First-principles data

polar orthorhombic (Pca21) HfO2 with Al on 6.25% of the cation sites and compensating vacancies on 1.56% of the O sites (stress-free, one quasi-random Hf30Al2O63 cell) was studied in HSE06 (remark: not checked against measurements), where its theoretical band gap (counting any defect levels) equals 5.4 eV.
monoclinic ZrO2 (P21/c) with compensating vacancies on 1.56% of the O sites and 6.25 cat.% La successively filling adjacent cation planes perpendicular to the b axis of the polar phase (Zr30La2O63 periodic cell, no epitaxial constraint, relaxed lattice) was studied in LDA (remark: not checked against measurements), where its theoretical band gap (counting any defect levels) equals 3.4 eV.